Calculated properties

Compound & Symmetry & Functional & Remark & Result \\
\hline
InGa5BSb7 & R3m, rhombohedral & r²SCAN & - & mean density of states in a window of roughly ±0.4 eV centred on E_F 0.049 states/eV per atom \\
Pb5Se2I6 & C2/m, monoclinic & r2SCAN+rVV10 & - & ΔE_f -0.88 eV atom⁻¹ \\
Nb2Co2GeTi & Pmc2_1, orthorhombic & MACE-MPA-0 (machine-learned potential) & without LO-TO splitting & maximum zone-center phonon frequency (no LO-TO splitting) 254 1/cm \\
HgAlGaSe2Te2 & C2, monoclinic & HSE06 & - & calculated bandgap energy 1.82 eV \\
CrHfCN & Fdd2, orthorhombic & PBEsol & doubtful: it relaxed to a cell whose proportions differ from the given one's by over 8% & calculated bandgap energy 0.00 eV \\
Fe2Al9 & P2_1/c, monoclinic & r2SCAN-L & - & mean density of states in a window of roughly ±0.4 eV centred on E_F 0.469 states/eV per atom \\
LaCdGa2Al4 & P4/mmm & MACE-MPA-0 (machine-learned potential) & doubtful: it relaxed to a cell whose proportions differ from the given one's by over 8% & K_0 69 GPa \\
UPAs & P4/nmm, tetragonal & WC & - & mean density of states in a window of roughly ±0.2 eV centred on E_F 1.482 states/eV per atom; spin polarization near the Fermi level 68.20 %; highest spin magnetic moment among all atomic sites 1.189 μ_B \\